Computed values

DFT-PBEsol run on Ni3In2Bi2 (C2/m) finished: a-axis lattice constant = 12.56 Å, b-axis length = 4.133 Å, cell parameter along the c axis = 5.378 Å, mass per unit volume = 10.30 g/cm³, mean NN distance = 2.609 Å, angle between the a and c axes of the conventional cell = 107.9 °
DFT-PBE run on PdNiGeSi (Pmn21) finished: a-axis lattice constant = 3.367 Å, b-axis length = 5.700 Å, cell parameter along the c axis = 6.027 Å, mass per unit volume = 7.633 g/cm³, mean NN distance = 2.406 Å, minimum atomic pair distance r_min = 2.358 Å
DFT-PBEsol run on Bi3SbSe3Te3, Sn substituting for Bi (site 1 of 3) in a sheet, 1 in 6 finished: a-axis lattice constant = 4.176 Å, b-axis length = 7.250 Å, geometric thickness (center to center of the outermost atoms) = 7.427 Å, doped-site bond distance d_avg, averaged over the 6 nearest neighbours = 2.953 Å, per-atom area change ΔA/A0 = -0.632 %
DFT-PBEsol run on TiMoN2 (P-3m1), O-on-N substitution, site fraction 1/18 finished: a-axis lattice constant = 2.830 Å, cell parameter along the c axis = 5.544 Å, doped-site bond distance d_avg, averaged over the 6 nearest neighbours = 2.180 Å, change in average atomic volume = 0.044 %
DFT-PBE run on In2CO (P3m1) finished: a-axis lattice constant = 3.702 Å, cell parameter along the c axis = 5.749 Å, mass per unit volume = 6.271 g/cm³, mean NN distance = 2.211 Å, minimum atomic pair distance r_min = 2.191 Å
DFT-PBE run on Si3C2Sn (P3m1) finished: a-axis lattice constant = 3.512 Å, cell parameter along the c axis = 9.012 Å, mass per unit volume = 3.916 g/cm³, mean NN distance = 1.995 Å, minimum atomic pair distance r_min = 1.572 Å
DFT (r2SCAN) run on VSn2 (Fddd), Sb-on-Sn substitution (site 2 of 2), 12.5% Sb doping finished: a-axis lattice constant = 5.449 Å, b-axis length = 9.433 Å, cell parameter along the c axis = 18.75 Å, doped-site bond distance d_avg, averaged over the 15 nearest neighbours = 3.258 Å, change in average atomic volume = -0.221 %
DFT (r2SCAN) run on LaRu4P12 (Im-3), Ni substituting for Ru, 1 in 8 finished: a-axis lattice constant = 8.069 Å, doped-site bond distance d_avg, averaged over the 6 nearest neighbours = 2.336 Å, change in average atomic volume = -0.596 %